At the PBEsol against the same structure relaxed again level, ZrHfN<sub>2</sub> in R-3m, rhombohedral (compare: structure) shows a ΔE (PBEsol) with respect to the trial's reported lower-lying structure of 28 meV/atom. According to PBEsol against the same structure relaxed again, beryllium oxide (BeO) in Pnma, orthorhombic (compare: structure) has a ΔE (PBEsol) with respect to the trial's reported lower-lying structure of 52 meV/atom. According to PBEsol against the same structure relaxed again, aluminum arsenate (AlAsO<sub>4</sub>) in I4<sub>1</sub>md, tetragonal (compare: structure) has a ΔE (PBEsol) with respect to the trial's reported lower-lying structure of -28 meV/atom.